Computed values

When the etch step (*Ge)GeCl3 + *Ge-Cl → *Ge-*Ge + GeCl4(g), where the two that stay were already bonded before the step (GeCl4 leaving, with a neighbour's Cl; once the site has reacted with 2 HCl) on Ge(100)-(2×1), with one Cl on each dimer atom (1.28 nm² cell) is calculated with HSE06-D3(BJ)//r²SCAN+rVV10 (remark: not checked against measurements; includes the strain of a crowded layer), the reaction energy (to the adsorbed products, before desorption) is 0.87 eV.
We ran PBE0-D3(BJ)/SMD//B3LYP-D4 with 12 explicit outer waters on the reaction [TiF(OH)3(H2O)2] + HF ⇌ [TiF2(OH)2(H2O)2] + H2O in aqueous solution (remark: not checked against measurements, and ωB97M-V/SMD's mean absolute error on binding constants is 1.8 log units) and found that its log10 of the equilibrium constant at 25 °C is 7.0.
We ran r2SCAN meta-GGA on an In atom (bonded to 6 O; to 5 O without the defect; 2.94 Å from the defect) at an O vacancy holding two H (charge +2; as one H on metal and a hydroxyl; the missing O was bonded to 3 In and 1 Zn; nearest metals In at 1.9 Å, In at 2.3 Å, Zn at 2.6 Å, In at 2.8 Å and In at 3.4 Å) in amorphous multicomponent oxide with In, Ga and Zn cations in a mole ratio of 10:1:1 (remark: not checked against measurements; a learned potential made the glass; without the cell's charged background, about 0.2 eV higher per unit of positive charge; with the core hole its sign may differ) and found that its initial-state In 1s binding-energy shift (relative to its element's mean in the defect-free film) is 0.46 eV and its initial-state In 1s binding-energy shift (relative to the same atom without the defect) is 0.15 eV.
We ran ωB97X-D3(BJ) on gaseous ScCl3(AsH3)⁻ (doublet, anion of: (arsine)trichloroscandium) and found that its Hirshfeld charge on the Sc atom is 0.14 e, its least positive Hirshfeld charge on one Cl atom is -0.41 e, its most positive Hirshfeld charge on one Cl atom is -0.39 e, its Hirshfeld charge on the arsine ligand is 0.05 e, its Hirshfeld spin population on the Sc atom is 0.83 and its Hirshfeld spin population on each Cl atom is 0.02.